Simulation summary

1. MoS4Se2W2 in P3m1: r2SCAN and r2SCAN+rVV10 high-frequency relative permittivity 10.9, ε0 − ε∞ 0.12, index of refraction 3.30, birefringence 1.457, reflectivity below the band gap 0.286, electronic polarizability 32.1 Å³ per formula unit
2. NH4Be2(BO3)F2 (ABBF) in R3: HSE06 high-frequency relative permittivity 2.19, index of refraction 1.48, birefringence 0.077, reflectivity below the band gap 0.037, electronic polarizability 7.27 Å³ per formula unit
3. KO6SV in P2_12_12_1: r2SCAN high-frequency relative permittivity 3.16, ε0 − ε∞ 6.75, index of refraction 1.78, birefringence 0.154, reflectivity below the band gap 0.078, electronic polarizability 12.5 Å³ per formula unit
4. tetragonal Ge3Ru2: r2SCAN (remark: has imaginary modes) high-frequency relative permittivity 23.1, index of refraction 4.81, birefringence 0.264, reflectivity below the band gap 0.430, electronic polarizability 16.0 Å³ per formula unit, maximum polar LO phonon wavenumber 351 cm-1
5. CrS2Tl in R3m: HSE06 high-frequency relative permittivity 9.90, index of refraction 3.15, birefringence 0.134, reflectivity below the band gap 0.268, electronic polarizability 14.8 Å³ per formula unit
6. LaSbO4 (lanthanum orthoantimonate) in P2_1/c: r2SCAN high-frequency relative permittivity 3.75, ε0 − ε∞ 11.5, index of refraction 1.94, birefringence 0.061, reflectivity below the band gap 0.102, electronic polarizability 10.2 Å³ per formula unit
7. post-perovskite CaO3Pt: HSE06 high-frequency relative permittivity 5.68, index of refraction 2.38, birefringence 0.477, reflectivity below the band gap 0.167, electronic polarizability 8.31 Å³ per formula unit
8. F6K4Pb in R-3c: HSE06 high-frequency relative permittivity 2.13, index of refraction 1.46, birefringence 0.021, reflectivity below the band gap 0.035, electronic polarizability 13.9 Å³ per formula unit
9. Ba6Bi2O18Te3 in Immm: HSE06 high-frequency relative permittivity 4.20, index of refraction 2.05, birefringence 0.022, reflectivity below the band gap 0.118, electronic polarizability 56.9 Å³ per formula unit
10. SrVSiO5 in C2/c: r2SCAN+U and HSE06 (remark: has imaginary modes) high-frequency relative permittivity 4.17, index of refraction 2.04, birefringence 0.350, reflectivity below the band gap 0.117, electronic polarizability 11.7 Å³ per formula unit, maximum polar LO phonon wavenumber 997 cm-1
11. BaCa2Te3 in P-3m1: HSE06 high-frequency relative permittivity 5.69, index of refraction 2.39, birefringence 0.020, reflectivity below the band gap 0.167, electronic polarizability 31.0 Å³ per formula unit
12. Lu6WO12 in R-3: r2SCAN high-frequency relative permittivity 4.39, ε0 − ε∞ 19.3, index of refraction 2.10, birefringence 0.045, reflectivity below the band gap 0.125, electronic polarizability 30.7 Å³ per formula unit
13. CoLi2O8W2 in P-1: HSE06 high-frequency relative permittivity 4.21, index of refraction 2.05, birefringence 0.113, reflectivity below the band gap 0.119, electronic polarizability 16.8 Å³ per formula unit
14. GaInMgO4 in R3m: r2SCAN high-frequency relative permittivity 3.67, ε0 − ε∞ 5.71, index of refraction 1.92, birefringence 0.056, reflectivity below the band gap 0.099, electronic polarizability 9.14 Å³ per formula unit
15. Fe2OF3 in Amm2: r2SCAN+U and HSE06 high-frequency relative permittivity 3.35, ε0 − ε∞ 7.62, index of refraction 1.83, birefringence 0.275, reflectivity below the band gap 0.086, electronic polarizability 7.30 Å³ per formula unit
16. BaF22Sb2Xe5 in Fmmm: r2SCAN high-frequency relative permittivity 2.25, ε0 − ε∞ 3.49, index of refraction 1.50, birefringence 0.115, reflectivity below the band gap 0.040, electronic polarizability 40.7 Å³ per formula unit